Calculated properties

ωB97M-V//r2SCAN+rVV10 run on low-cristobalite SiO2(101) with 4.9 single silanol groups per square nanometre, reaction O-InCl2* + Sb(SiMe3)3 → O-InCl(Sb(SiMe3)2)* + SiMe3Cl (ligand swap with a co-reactant; following O-H* + InCl3 → O-InCl2* + HCl; the grafted In is bonded to one O and one OH of the surface), 1.63 nm² cell (remark: not checked against measurements) finished: activation barrier relative to the adsorbed state = 1.16 eV, saddle-point energy relative to the separated reactants = -0.48 eV, Eb,rev referenced to the adsorbed products = 1.51 eV